DFT results

When an O atom (bonded to 2 Ga and 1 Zn; 3.05 Å from the defect) at an O vacancy (charge 0; the missing O was bonded to 2 Ga and 1 Zn; nearest metals Ga at 1.5 Å, Ga at 1.6 Å, Zn at 1.6 Å, Zn at 3.7 Å and Ga at 3.8 Å) in amorphous Ga-Zn-O with Ga:Zn = 2:1 is calculated with r2SCAN (remark: not checked against measurements; a learned potential made the glass; with the core hole its sign may differ), the initial-state O 1s binding-energy shift (relative to its element's mean in the defect-free film) is -0.02 eV and the initial-state O 1s binding-energy shift (relative to the same atom without the defect) is 0.02 eV.